Calculated properties

* WVSiGe3 (space group C2): PET-OMat-S (machine-learned potential) shear modulus (Hill average) 95.23 GPa, Young's modulus (Hill average) 237.3 GPa, Poisson's ratio (Hill average) 0.246, longitudinal speed of sound in a polycrystal 5.597 km/s, transverse speed of sound in a polycrystal 3.249 km/s, elastic Debye temperature 437.7 K
* CsMg₃CdAs₃ (space group Pmm2): MACE-MPA-0 (machine-learned potential) shear modulus (Hill average) 14.02 GPa, Young's modulus (Hill average) 35.01 GPa, Poisson's ratio (Hill average) 0.248, longitudinal speed of sound in a polycrystal 3.217 km/s, transverse speed of sound in a polycrystal 1.862 km/s, elastic Debye temperature 203.0 K
* Nb16AgAu (space group C2/m): PET-MAD-S 1.6 (machine-learned potential) shear modulus (Hill average) 35.93 GPa, Young's modulus (Hill average) 99.29 GPa, Poisson's ratio (Hill average) 0.382, longitudinal speed of sound in a polycrystal 4.532 km/s, transverse speed of sound in a polycrystal 1.984 km/s, elastic Debye temperature 254.0 K
* W8Co (space group I4/mmm): PET-OMat-S (machine-learned potential) shear modulus (Hill average) 102.6 GPa, Young's modulus (Hill average) 272.8 GPa, elastic constant C11 366.2 GPa, elastic constant C12 207.8 GPa, elastic constant C13 210.7 GPa, elastic constant C33 403.5 GPa
* Ba₂GaAgO₄ (space group P4/mmm): r2SCAN shear modulus (Hill average) 36.57 GPa, Young's modulus (Hill average) 97.50 GPa, elastic constant C11 157.7 GPa, elastic constant C12 76.05 GPa, elastic constant C13 65.15 GPa
* Pd₃Mg₇ (space group Im-3m): PET-OMat-S (machine-learned potential) shear modulus (Hill average) 18.01 GPa, Young's modulus (Hill average) 48.94 GPa, elastic constant C11 83.20 GPa, elastic constant C12 45.03 GPa, elastic constant C44 17.33 GPa, Poisson's ratio (Hill average) 0.359
* MnFe₈Pt₃Pd₄ (space group P4mm): MACE-MPA-0 (machine-learned potential) shear modulus (Hill average) 81.36 GPa, Young's modulus (Hill average) 211.5 GPa, elastic constant C11 316.0 GPa, elastic constant C12 72.59 GPa, elastic constant C13 141.9 GPa, elastic constant C33 237.7 GPa
* La6TaO12 (space group R-3): SevenNet-l3i5 (machine-learned potential) shear modulus (Hill average) 47.66 GPa, Young's modulus (Hill average) 126.2 GPa, elastic constant C11 178.1 GPa, elastic constant C12 91.88 GPa, elastic constant C13 82.25 GPa, elastic constant C33 205.2 GPa
* MnGa₂S₄ (manganese gallium sulfide) (space group P-3m1): r2SCAN+rVV10 (remark: not the ground state) shear modulus (Hill average) 24.10 GPa, Young's modulus (Hill average) 60.97 GPa, elastic constant C11 116.2 GPa, elastic constant C12 38.14 GPa, elastic constant C13 15.98 GPa, elastic constant C33 53.12 GPa
* MnS (manganous sulfide) (space group Fm-3m): PET-OMat-S (machine-learned potential) (remark: not the ground state) shear modulus (Hill average) 51.71 GPa, Young's modulus (Hill average) 121.3 GPa, elastic constant C11 148.2 GPa, elastic constant C12 18.56 GPa, elastic constant C44 44.45 GPa, Poisson's ratio (Hill average) 0.173; vs experiment: C11 143 GPa (NaCl structure), C12 74 GPa (NaCl structure), C44 52 GPa (NaCl structure)
* Al₃Sb₂Se (space group Immm): PET-OMAD-S (machine-learned potential) shear modulus (Hill average) 35.26 GPa, Young's modulus (Hill average) 91.41 GPa, Poisson's ratio (Hill average) 0.296, longitudinal speed of sound in a polycrystal 4.860 km/s, transverse speed of sound in a polycrystal 2.616 km/s, elastic Debye temperature 311.9 K
* B₄P₃As (space group P3m1): PET-OMat-S (machine-learned potential) shear modulus (Hill average) 144.3 GPa, Young's modulus (Hill average) 327.3 GPa, elastic constant C11 356.2 GPa, elastic constant C12 61.29 GPa, elastic constant C13 26.18 GPa, elastic constant C33 400.2 GPa
* GaIn₅N₃Sb₃ (space group Pmm2): SevenNet-l3i5 (machine-learned potential) (remark: doubtful: it relaxed to a cell whose proportions differ from the given one's by over 8%) shear modulus (Hill average) 10.05 GPa, Young's modulus (Hill average) 28.43 GPa, Poisson's ratio (Hill average) 0.415, longitudinal speed of sound in a polycrystal 3.269 km/s, transverse speed of sound in a polycrystal 1.247 km/s, elastic Debye temperature 149.2 K
* Cd₃AsCl₃ (space group Pm): PET-OMat-S (machine-learned potential) shear modulus (Hill average) 6.38 GPa, Young's modulus (Hill average) 16.64 GPa, Poisson's ratio (Hill average) 0.304, longitudinal speed of sound in a polycrystal 2.491 km/s, transverse speed of sound in a polycrystal 1.322 km/s, elastic Debye temperature 136.2 K
* CrZrNbN₃ (space group I4mm): PBEsol shear modulus (Hill average) 125.6 GPa, Young's modulus (Hill average) 322.9 GPa, elastic constant C11 443.9 GPa, elastic constant C12 215.7 GPa, elastic constant C13 118.3 GPa, elastic constant C33 470.7 GPa
* In₄P₂BiSb (space group Pm), 83% unlike-species pairs, Pm ordering: PET-MAD-S 1.6 (machine-learned potential) shear modulus (Hill average) 23.31 GPa, Young's modulus (Hill average) 60.64 GPa, highest zone-centre vibration of the computed cell 295.0 cm⁻¹, energy relative to the Pmm2 order 0.628 meV/atom, Poisson's ratio (Hill average) 0.300, longitudinal speed of sound in a polycrystal 3.769 km/s
* MgIr2Pb2 (space group Pmmn): PET-MAD-S 1.6 (machine-learned potential) shear modulus (Hill average) 44.14 GPa, Young's modulus (Hill average) 116.3 GPa, Poisson's ratio (Hill average) 0.318, longitudinal speed of sound in a polycrystal 3.509 km/s, transverse speed of sound in a polycrystal 1.813 km/s, elastic Debye temperature 221.3 K
* Sc₄Ni₃In (space group R-3m): PET-OMat-S (machine-learned potential) shear modulus (Hill average) 31.43 GPa, Young's modulus (Hill average) 84.83 GPa, elastic constant C11 139.4 GPa, elastic constant C12 80.63 GPa, elastic constant C13 63.86 GPa, elastic constant C33 151.2 GPa
* SrAsP2 (space group P-1): PET-OMAD-S (machine-learned potential) shear modulus (Hill average) 25.96 GPa, Young's modulus (Hill average) 65.54 GPa, Poisson's ratio (Hill average) 0.262, longitudinal speed of sound in a polycrystal 4.436 km/s, transverse speed of sound in a polycrystal 2.518 km/s, elastic Debye temperature 294.1 K
* Li₂MgSnTe₄ (space group I-4): WC shear modulus (Hill average) 8.62 GPa, Young's modulus (Hill average) 23.24 GPa, elastic constant C11 31.97 GPa, elastic constant C12 19.62 GPa, elastic constant C13 23.18 GPa
* CoPd2 (space group Pnma): PET-OMat-S (machine-learned potential) shear modulus (Hill average) 66.55 GPa, Young's modulus (Hill average) 173.6 GPa, Poisson's ratio (Hill average) 0.304, longitudinal speed of sound in a polycrystal 4.697 km/s, transverse speed of sound in a polycrystal 2.493 km/s, elastic Debye temperature 343.7 K
* LiPS (space group P2₁/m): vdW-DF2 shear modulus (Hill average) 18.95 GPa, Young's modulus (Hill average) 47.34 GPa, Poisson's ratio (Hill average) 0.249
* Cd2ZnTe3 (space group P3m1): Stillinger-Weber (force field) shear modulus (Hill average) 20.20 GPa, Young's modulus (Hill average) 52.97 GPa, elastic constant C11 79.93 GPa, elastic constant C12 34.48 GPa, elastic constant C13 29.58 GPa, elastic constant C33 73.90 GPa
* SrCa₅Se₆ (space group C2/m): PET-OMat-S (machine-learned potential) shear modulus (Hill average) 31.05 GPa, Young's modulus (Hill average) 76.50 GPa, Poisson's ratio (Hill average) 0.232, longitudinal speed of sound in a polycrystal 4.803 km/s, transverse speed of sound in a polycrystal 2.837 km/s, elastic Debye temperature 310.7 K
* HfPd2Cu (space group P4/mmm): PET-MAD-S 1.6 (machine-learned potential) shear modulus (Hill average) 67.12 GPa, Young's modulus (Hill average) 176.4 GPa, elastic constant C11 228.0 GPa, elastic constant C12 122.8 GPa, elastic constant C13 123.6 GPa, elastic constant C33 228.9 GPa
* Ta2VO6 (space group P42/mnm): PBEsol (remark: not the ground state) shear modulus (Hill average) 91.34 GPa, Young's modulus (Hill average) 239.1 GPa, elastic constant C11 272.5 GPa, elastic constant C12 201.7 GPa, elastic constant C13 141.9 GPa, elastic constant C33 359.9 GPa
* CdMoN₂ (space group P6₃mc): PET-OMAD-S (machine-learned potential) shear modulus (Hill average) 97.11 GPa, Young's modulus (Hill average) 252.3 GPa, elastic constant C11 377.6 GPa, elastic constant C12 134.1 GPa, elastic constant C13 100.8 GPa, elastic constant C33 459.2 GPa
* LuIn2 (space group P6/mmm): SevenNet-l3i5 (machine-learned potential) shear modulus (Hill average) 8.14 GPa, Young's modulus (Hill average) 23.35 GPa, highest zone-centre vibration of the computed cell 125.0 cm⁻¹, Poisson's ratio (Hill average) 0.434, longitudinal speed of sound in a polycrystal 2.771 km/s, transverse speed of sound in a polycrystal 0.947 km/s
* Sr₃Ru₂S₇ (space group I4/mmm): MACE-MPA-0 (machine-learned potential) shear modulus (Hill average) 17.31 GPa, Young's modulus (Hill average) 47.70 GPa, elastic constant C11 89.44 GPa, elastic constant C12 67.10 GPa, elastic constant C13 43.72 GPa, elastic constant C33 98.77 GPa
* HfVF₆ (space group Fm-3m): PBEsol shear modulus (Hill average) 36.18 GPa, Young's modulus (Hill average) 95.53 GPa, elastic constant C11 238.7 GPa, elastic constant C12 13.40 GPa, elastic constant C44 12.70 GPa, largest spin moment on one atom 2.619 μB
* Ti2Mn3Au (space group P63/mmc): MACE-MPA-0 (machine-learned potential) shear modulus (Hill average) 48.31 GPa, Young's modulus (Hill average) 130.8 GPa, elastic constant C11 249.3 GPa, elastic constant C12 169.2 GPa, elastic constant C13 96.53 GPa, elastic constant C33 172.8 GPa
* GePTe₃ (space group R-3): MACE-MPA-0+D3(BJ) (machine-learned potential) shear modulus (Hill average) 13.66 GPa, Young's modulus (Hill average) 35.73 GPa, elastic constant C11 58.40 GPa, elastic constant C12 24.96 GPa, elastic constant C13 15.39 GPa, elastic constant C33 51.93 GPa